At the HSE06 level, the (B_{C}–S_{C}) defect complex in 4H-SiC (most stable geometry for each charge state) (remark: not checked against measurements) shows a variation in defect formation energy with Fermi level at the top of the valence band, charge state -1, isotropic volume change of -1.5% of 351 meV, a variation in defect formation energy with Fermi level at the top of the valence band, charge state -1, isotropic volume change of +1.5% of -346 meV, a formation enthalpy change of the defect in charge state -1 with +2% equibiaxial strain in the (001) plane, Fermi energy at the valence-band edge of -1009 meV, a ΔE_form (-1% strain, uniaxial stress ∥ [100], q = -1, EF at VBM, most stable orientation) of 78 meV and a ΔE_form (+1% strain, uniaxial stress ∥ [100], q = -1, EF at VBM, most stable orientation) of -237 meV.